First-principles data

InGaZnO4 in the amorphous state, Ga atom (bonded to 4 O; 2.84 Å from the defect) at an O vacancy (charge 0; the missing O was bonded to 1 In and 2 Zn; nearest metals Zn at 1.9 Å, In at 1.9 Å, Zn at 2.3 Å, Ga at 2.8 Å and Ga at 3.0 Å)
functional: LAK on r2SCAN geometries
remark: such values missed their lab check; a learned potential made the glass
quadrupole coupling C_Q of ⁷¹Ga: 17.2 MHz

gaseous dimethylsilane (SiH2Me2), Si atom (bonded to 2 H and 2 C), one molecule in free space
functional: RPBE ΔSCF on r2SCAN+rVV10 geometries
core-level Si 2p3/2 binding energy (from the vacuum level, calibrated to one measured line): 106.24 eV
core-level Si 2p3/2 binding-energy shift (relative to Si bonded to 4 H in gaseous SiH4): -0.86 eV

Pca2₁ ZrO2 with 3.12% Ca on cation sites, compensated by vacancies on 1.56% of O sites, ε_biax = +1%, (001) film, one Zr31CaO63 SQS, monodomain, axes: 1 long, 3 along P (P = 0 in fluorite)
functional: DFT-PBEsol
remark: not checked against measurements
elastic constant C11: 308 GPa
elastic constant C22: 352 GPa
elastic constant C33: 343 GPa
elastic constant C23: 115 GPa
elastic constant C13: 97 GPa
elastic constant C12: 114 GPa

SiGe:Al (F-43m, N_Al = 8.7×10²⁰ cm⁻³, 3.7% of Si sites), ordered alloy, neutral dopants in a periodic supercell, undoped r2SCAN lattice parameters, without SOC
functional: TASK on r2SCAN geometries
remark: not checked against measurements
number of free holes per dopant: 1